Computed values

When the reaction Cl* + H* → HCl(g) (recombinative desorption) at neighbouring atoms of two dimers in one row (Si-Cl and Si-H) on otherwise hydrogen-terminated silicon (001)-(2×1) with one carbon atom just below the adsorption site (in-plane supercell area 2.36 nm²) is calculated with rev-vdW-DF2//r²SCAN+rVV10 (remark: not checked against measurements), the reaction energy (to the separated products) is 3.18 eV, the reaction energy (to the adsorbed products, before desorption) is 2.91 eV and the desorption energy of the gaseous product is 0.27 eV.